r²SCAN+rVV10 gives PbHfBr6 (P-31c) a density ρ of 5.55 g/cm³, an energy relative to the most stable decomposition products of 26 meV per atom and a cohesive energy of 3.69 eV per atom.

r2SCAN meta-GGA gives ScFe6Ge4 (R-3m) a density ρ of 7.44 g/cm³, an energy relative to the most stable decomposition products of -5 meV per atom, a cohesive energy of 4.55 eV per atom and a density of states at the Fermi level of 0.26 per eV per atom.

r2SCAN meta-GGA gives GaZn2TlTe4 (Ama2, No. 40) a density ρ of 5.97 g/cm³, an energy relative to the most stable decomposition products of 63 meV per atom and a cohesive energy of 2.57 eV per atom.

r2SCAN meta-GGA gives NaGeB3 (Cmcm, No. 63) a density ρ of 3.41 g/cm³, an energy relative to the most stable decomposition products of -14 meV per atom and a cohesive energy of 4.84 eV per atom.

r²SCAN+rVV10 gives Th4BiPbN4 (P4/mmm, No. 123) a density ρ of 9.99 g/cm³, an energy relative to the most stable decomposition products of 0 meV per atom, a cohesive energy of 6.69 eV per atom and a density of states at the Fermi level of 0.38 per eV per atom.

r²SCAN+U predicts that TiCsO2 (I-4, No. 82) has a density ρ of 4.54 g/cm³ and an energy relative to the most stable decomposition products of 101 meV per atom.

r²SCAN+rVV10 gives BiGdI6 (R-3, No. 148) a density ρ of 5.08 g/cm³, an energy relative to the most stable decomposition products of 64 meV per atom and a cohesive energy of 2.93 eV per atom.

r2SCAN meta-GGA predicts that MgNiGe (Pnma) has a density ρ of 5.76 g/cm³, an energy relative to the most stable decomposition products of -9 meV per atom, a cohesive energy of 3.78 eV per atom and a density of states at the Fermi level of 0.39 per eV per atom.

r2SCAN meta-GGA gives nickel orthotellurate (R3, No. 146) a density ρ of 6.42 g/cm³, an energy relative to the most stable decomposition products of -36 meV per atom and a cohesive energy of 4.50 eV per atom.

r²SCAN+rVV10 gives zinc-blende beryllium telluride a density ρ of 5.06 g/cm³, an energy relative to the most stable decomposition products of -461 meV per atom and a cohesive energy of 3.66 eV per atom. In the lab, it shows a density of 5.09 g/cm³ and a cohesive energy of 661 kJ/mol, or 3.43 eV per atom (heats of formation).

r2SCAN meta-GGA predicts that LiLuZnWO6 (R3) has a density ρ of 7.67 g/cm³, an energy relative to the most stable decomposition products of 61 meV per atom and a cohesive energy of 5.83 eV per atom.

r2SCAN meta-GGA predicts that Hf4Lu2O11 (C2/m, No. 12) has a density ρ of 10.22 g/cm³, an energy relative to the most stable decomposition products of 40 meV per atom and a cohesive energy of 7.64 eV per atom.

DFT (PBE) predicts that RhSmSe3 (Pnma, No. 62) has a density ρ of 7.57 g/cm³ and an energy relative to the most stable decomposition products of 16 meV per atom.

r2SCAN meta-GGA predicts that Ga4Cr (Im-3m, No. 229) has a density ρ of 6.26 g/cm³, an energy relative to the most stable decomposition products of -54 meV per atom, a cohesive energy of 3.07 eV per atom and a density of states at the Fermi level of 0.08 per eV per atom.

DFT (PBE) gives LaAsO3 (Pnma, No. 62) a density ρ of 5.75 g/cm³, an energy relative to the most stable decomposition products of 53 meV per atom and a cohesive energy of 5.69 eV per atom.

r2SCAN meta-GGA predicts that GaAu2Pt2Cs3 (Pmmn, No. 59) has a density ρ of 8.03 g/cm³, a cohesive energy of 3.09 eV per atom and a density of states at the Fermi level of 0.373 per eV per atom.

r2SCAN meta-GGA gives RbBiF6 (R-3) a density ρ of 5.07 g/cm³, an energy relative to the most stable decomposition products of -88 meV per atom and a cohesive energy of 3.44 eV per atom.

DFT (PBEsol) gives PtLi2H4 (P4/mmm, No. 123) a density ρ of 5.57 g/cm³ and a density of states at the Fermi level of 0.06 per eV per atom.

r2SCAN meta-GGA gives MnNa2F4 (Pbam, No. 55) a density ρ of 3.34 g/cm³, an energy relative to the most stable decomposition products of 0 meV per atom and a cohesive energy of 4.21 eV per atom.

r²SCAN+rVV10 gives VLiK2P2 (Ibam, No. 72) a density ρ of 2.43 g/cm³, an energy relative to the most stable decomposition products of -24 meV per atom and a cohesive energy of 3.27 eV per atom.

r2SCAN meta-GGA predicts that CuTi2 (I4/mmm, No. 139) has a density ρ of 5.80 g/cm³, a cohesive energy of 4.54 eV per atom and a density of states at the Fermi level of 0.45 per eV per atom.

r2SCAN meta-GGA gives V2MnO7 (C2, No. 5) a density ρ of 3.60 g/cm³, an energy relative to the most stable decomposition products of 27 meV per atom and a cohesive energy of 5.55 eV per atom.

r2SCAN meta-GGA gives rhombohedral K2LiAlF6 (R-3m) a density ρ of 3.04 g/cm³, an energy relative to the most stable decomposition products of -37 meV per atom and a cohesive energy of 4.70 eV per atom. Experiment gives K2LiAlF6 (high-temperature form, P3m1) a density of 2.996 g/cm³ (single crystal, directly measured density).

r2SCAN meta-GGA predicts that MnCoNa2O4 (Imma, No. 74) has a density ρ of 4.76 g/cm³ and a cohesive energy of 4.43 eV per atom.